Q: What does DFT-r2SCAN give for Sr₂GaNbO₆ in I4/m?
A: The formation enthalpy is -2.98 eV atom⁻¹.

Q: What does r2SCAN+rVV10, at 0 K, by one route give for ordered Mg₀.₁₂₅Zn₀.₈₇₅O in P3m1?
A: The spontaneous polarization is 84.4 μC cm⁻².

Task: estimate the DFT-r2SCAN result for ErO(NO₃) in Aem2.
Answer: bulk modulus B 28 GPa

Task: estimate the Boltzmann equation in r2SCAN+rVV10 result for AgZn₂GaSe₄ in Cm.
Answer: proportion of κL due to wave-like phonon tunnelling at 300 K (Boltzmann equation, r2SCAN) 9.00 %, κph anisotropy ratio (max/min, 300 K, r2SCAN-BTE) 1.48, minimum principal component of κph(300 K) from the BTE at the r²SCAN level 1.18 W/(m·K), average phonon broadening relative to mode frequency at 300 K from the BTE with the r2SCAN functional 4.50 %, average κL at 300 K (BTE, r2SCAN) 1.40 W/(m·K) and direction-averaged lattice thermal conductivity κL for 20 nm grains at 300 K from dispersion-corrected r2SCAN 0.910 W/(m·K)

Task: estimate the Boltzmann equation in r2SCAN, with Y's mass set to 45 result for yttrium vanadate in I4₁/amd (temperature: 300, mass of: Y, mass: 45.0).
Answer: off-diagonal share of the phonon thermal conductivity at 300 K from r2SCAN Boltzmann transport with one atomic species assigned a different mass 4.56 %, Γ_4ph/Γ_total of heat-carrying phonons at 300 K (r2SCAN, BTE, mass of one element changed) 9.6 %, Λ50 at 300 K (phonon BTE, r2SCAN, mass of one element changed) 26.1 nm, κL along a at 300 K (BTE, r2SCAN, one element's mass modified) 9.90 W/(m·K), b-direction κph at 300 K from the Peierls–Boltzmann equation at the r²SCAN level, with one element assigned a different atomic mass 9.90 W/(m·K) and c-axis lattice thermal conductivity at 300 K from the Boltzmann transport equation in r2SCAN with the atomic mass of one element altered 14.65 W/(m·K)

Task: estimate the r2SCAN+D4 result for ZrSe₅ in Cmcm.
Answer: flat-surface absorptance averaged over the solar spectrum 58 %, −ε1/ε2 at 633 nm 0.00, 633 nm reflectivity 45 % and 633 nm reflectivity contrast between light polarizations 33 points

Task: estimate the DFT-r2SCAN result for Ti3NbIr2 in P4mm.
Answer: median-to-maximum ratio of the plasma frequencies along the three principal axes 1, flat-surface absorptance averaged over the solar spectrum 41 %, visible light transmittance of a film 10 nm thick 14 %, −ε1/ε2 at 633 nm 0.00, 633 nm reflectivity 56 % and 633 nm reflectivity contrast between light polarizations 2 points

Q: What does Boltzmann equation in r2SCAN give for La₂N₂S in C2/m (temperature: 300)?
A: The average κL at 300 K (BTE, r2SCAN) is 6.21 W/(m·K), the r2SCAN phonon thermal conductivity κph in the direction of poorest heat conduction at 300 K is 4.50 W/(m·K), the ratio of the largest to the smallest principal lattice thermal conductivity at 300 K calculated with r2SCAN is 1.6, the mode-averaged phonon linewidth normalized by frequency at 300 K with the r2SCAN meta-GGA is 1.8 % and the proportion of κL due to wave-like phonon tunnelling at 300 K (Boltzmann equation, r2SCAN) is 1.87 %.

Q: What does r2SCAN0 give for alpha-hafnium fluoride?
A: The computed minimum direct band gap is 9.57 eV, the volumetric mass density is 7.20 g/cc and the decomposition energy (negative if stable) is -4180 meV/atom.
Experiment gives HfF4 (monoclinic, C2/c) a density of 7.13 g/cm³.

Task: estimate the r2SCAN, intrinsic part, bands filled at 300 K result for Pd₂NbAl in Fm-3m.
Answer: spin-Hall conductivity (SHC) at the r²SCAN level 163 ħ/e S/cm and collinear spin Hall conductivity from r2SCAN with spins parallel to the spin current 0 ħ/e S/cm

Task: estimate the r2SCANh result for Nd2O3 in Ia-3.
Answer: formation enthalpy -3.65 eV atom⁻¹
In experiments on Nd2O3 (P-3m1), the formation enthalpy is -442 kcal/mol, or -3.833 eV/atom (298 K).

Q: What does DFT-r2SCAN give for the (110) face of ordered Sc₀.₅Ga₀.₅N in Pmc2₁?
A: The valence band maximum below the vacuum level is 4.60 eV.

Q: What does DFT-r2SCAN give for the (120) face of VMnGa₅ in Cmmm?
A: The E_surf is 1.25 J m⁻².

Task: estimate the r2SCAN with the coupling to phonons result for MgSc2S3 in P-3m1.
Answer: r2SCAN Sommerfeld coefficient 9.71 mJ/(mol K²)

Task: estimate the an optimally tuned hybrid result for calcite (calcium carbonate).
Answer: computed band gap Eg 9.28 eV

Q: What does optB86b-vdW give for PbS2 in P63mc?
A: The formation enthalpy is -0.03 eV atom⁻¹.

Task: estimate the DFT-r2SCAN result for tungsten digermanide in Pnma.
Answer: formation enthalpy 0.07 eV atom⁻¹

Task: estimate the DFT-r2SCAN result for KTlBi in C2/m.
Answer: formation enthalpy -0.34 eV atom⁻¹

Task: estimate the DFT-r2SCAN result for the (221) surface of W3Ni2N in P4132 (no spin).
Answer: E_surf 3.06 J m⁻²

Q: What does DFT-r2SCAN give for the (10-10) face of NaCa₃IrO₆ in R-3c?
A: The E_surf is 1.19 J m⁻².

Task: estimate the DFT-r2SCAN result for the (0001) surface of LaNi3Ge2 in P63/mmc (no spin).
Answer: workfunction 1.99 eV

Q: What does DFT-r2SCAN give for Zr₂Ni₂In in P4/mbm?
A: The elastic shear modulus is 65 GPa and the Young's modulus E is 168 GPa.

Q: What does DFT-r2SCAN give for TaWMo in Fmm2?
A: The formation enthalpy is -0.08 eV atom⁻¹.

Q: What does Boltzmann equation in r2SCAN give for CaPbTe₂ in P4/mmm?
A: The proportion of κL due to wave-like phonon tunnelling at 300 K (Boltzmann equation, r2SCAN) is 4.44 %, the ratio of the largest to the smallest principal lattice thermal conductivity at 300 K calculated with r2SCAN is 1.09, the r2SCAN phonon thermal conductivity κph in the direction of poorest heat conduction at 300 K is 2.22 W/(m·K), the mode-averaged phonon linewidth normalized by frequency at 300 K with the r2SCAN meta-GGA is 4.0 % and the average κL at 300 K (BTE, r2SCAN) is 2.28 W/(m·K).

Task: estimate the constrained RPA (on r2SCAN's bands without spin) result for pyrochlore Lu₂V₂O₇ (bands: r2scan).
Answer: cRPA Hubbard U for the frontier d bands 3.4 eV, constrained-RPA Hund's rule coupling in the frontier d manifold 0.45 eV, U/W (cRPA, frontier d bands) 2.51 and ratio of the intersite electron-transfer energy cost to the hopping-induced orbital broadening 2.45

Q: What does DFT-r2SCAN give for the (01-12) surface of Sc4Zn3Ga in R-3m?
A: The E_surf is 1.56 J m⁻².

Task: estimate the r2SCANh result for Ag₂CuRuO₄ in P2/m.
Answer: formation enthalpy -0.71 eV atom⁻¹

Task: estimate the Boltzmann equation in the hybrid HSE06 result for wurtzite-derived Mg₂PN₃.
Answer: κC/(κP + κC) at 300 K (phonon BTE, HSE06) 1.37 %, lattice thermal conductivity anisotropy ratio κ_max/κ_min at 300 K (BTE, HSE06) 1.40, lattice thermal conductivity along the least conductive direction at 300 K (BTE, HSE06) 23.51 W/(m·K), average phonon linewidth-to-frequency ratio at 300 K from the Boltzmann transport equation with HSE06 0.88 % and directionally averaged HSE06 κL at 300 K 28.7 W/(m·K)

Q: What does r2SCANh give for LaAsO4 in I41/a?
A: The computed minimum direct band gap is 6.10 eV, the computed energy gap including spin-orbit interaction is 6.09 eV, the volumetric mass density is 5.80 g/cc and the decomposition energy (negative if stable) is 6 meV/atom.

Q: What does DFT-r2SCAN give for K2GeSi6O15 in P-1?
A: The total magnetic moment per atom is 0.00 μB per atom.

Task: estimate the MPB, on r2SCAN+rVV10 with the gap of HSE06 result for KMgBi in P4/nmm.
Answer: shortest wavelength with anomalous dispersion in a waveguide 1428 nm

Q: What does r2SCAN+rVV10, with HSE06's ε∞ give for BaFeF₄ in Cmc2₁?
A: The max. Gamma-point phonon frequency (incl. LO/TO splitting) is 539 cm⁻¹.